DFT results

With LAK on r2SCAN geometries, we obtain for an O atom (bonded to 1 In, 1 Ga and 1 Zn; 3.34 Å from the defect) at interstitial H (charge -1; as a hydroxyl; nearest metals Zn at 2.5 Å, In at 2.7 Å, Zn at 2.7 Å, Ga at 3.0 Å and Zn at 3.2 Å) in low-density amorphous InGaZnO4 (5.24 g/cm³) (remark: such values missed their lab check; a learned potential made the glass; metals trap two of the electrons, and in HSE06 such forms are almost never as stable as charge +1; includes a lasting rearrangement of the glass) a quadrupole coupling C_Q of ¹⁷O of -5.37 MHz. With DFT-r2SCAN, we obtain for an O atom (bonded to 4 In at 2.08 to 2.36 Å) in amorphous phase of In-Ga-Zn-O with 2:1:1 cation stoichiometry (melt-quench model no. 1, without defects) (remark: such values missed their lab check; a learned potential made the glass; the sign means little, as η is near 1) a quadrupole coupling C_Q of ¹⁷O of -1.84 MHz and a field-gradient asymmetry η of 0.93. Calculations on an O atom (bonded to 3 In and 1 Ga at 1.90 to 2.30 Å) in indium gallium oxide (amorphous, 3 In per 1 Ga) (melt-quench model no. 2, without defects) with HSE06 on r2SCAN geometries (remark: such values missed their lab check; a learned potential made the glass; the sign means little, as η is near 1) yield a quadrupole coupling C_Q of ¹⁷O of -2.05 MHz. With r2SCAN with semicore states, we obtain for an O atom (bonded to 3 In at 2.09 to 2.30 Å) in amorphous phase of In-Ga-Zn-O with 10:1:1 cation stoichiometry (melt-quench model no. 4, without defects) (remark: such values missed their lab check; a learned potential made the glass) a quadrupole coupling C_Q of ¹⁷O of 5.03 MHz. Calculations on an O atom (bonded to 1 In and 2 Ga; 3.16 Å from the defect) at an O vacancy holding two H (charge 0; as two H on metals; the missing O was bonded to 2 In and 2 Ga; nearest metals Ga at 1.7 Å, Ga at 2.2 Å, In at 2.4 Å, In at 2.4 Å and Zn at 3.6 Å) in amorphous phase of In-Ga-Zn-O with 4:2:3 cation stoichiometry with DFT-r2SCAN (remark: such values missed their lab check; a learned potential made the glass) yield a quadrupole coupling C_Q of ¹⁷O of 5.99 MHz and a field-gradient asymmetry η of 0.19. With HSE06 on r2SCAN geometries, we obtain for an O atom (bonded to 2 In and 2 Zn; 3.09 Å from the defect) at interstitial H (charge -1; as H on metal; nearest metals Zn at 1.7 Å, Zn at 1.8 Å, In at 2.2 Å, Zn at 3.3 Å and Zn at 3.3 Å) in indium zinc oxide (amorphous, 1 In per 1 Zn) (remark: such values missed their lab check; a learned potential made the glass; usually not the lowest form at this charge; includes a lasting rearrangement of the glass) a quadrupole coupling C_Q of ¹⁷O of 3.37 MHz. Calculations on an O atom (bonded to 2 Ga and 1 Zn; 2.87 Å from the defect) at interstitial H (charge -1; as a hydroxyl; nearest metals Ga at 2.4 Å, Zn at 2.5 Å, Zn at 2.5 Å, Zn at 2.7 Å and Ga at 2.7 Å) in amorphous phase of In-Ga-Zn-O with 1:3:2 cation stoichiometry with DFT-r2SCAN (remark: such values missed their lab check; a learned potential made the glass; metals trap two of the electrons, and in HSE06 such forms are almost never as stable as charge +1; includes a lasting rearrangement of the glass) yield a quadrupole coupling C_Q of ¹⁷O of 4.77 MHz and a field-gradient asymmetry η of 0.58. Calculations on an O atom (bonded to 1 In, 1 Ga and 2 Zn; 3.08 Å from the defect) at interstitial H (charge -1; as a hydroxyl; nearest metals Zn at 2.3 Å, Zn at 2.5 Å, In at 2.5 Å, In at 2.8 Å and Ga at 3.0 Å) in amorphous phase of In-Ga-Zn-O with 3:1:1 cation stoichiometry with DFT-r2SCAN (remark: such values missed their lab check; a learned potential made the glass; metals trap two of the electrons, and in HSE06 such forms are almost never as stable as charge +1; includes a lasting rearrangement of the glass) yield a quadrupole coupling C_Q of ¹⁷O of -1.68 MHz and a field-gradient asymmetry η of 0.62. Calculations on an O atom (bonded to 1 In and 2 Ga; to 1 In and 3 Ga without the defect; 2.09 Å from the defect) at an O vacancy (charge +2; the missing O was bonded to 1 In and 2 Ga; nearest metals Ga at 2.1 Å, In at 2.1 Å, Ga at 2.2 Å, Ga at 2.6 Å and Ga at 3.4 Å) in indium gallium oxide (amorphous, 1 In per 2 Ga) with HSE06 on r2SCAN geometries (remark: such values missed their lab check; a learned potential made the glass; includes a lasting rearrangement of the glass) yield a quadrupole coupling C_Q of ¹⁷O of 5.91 MHz.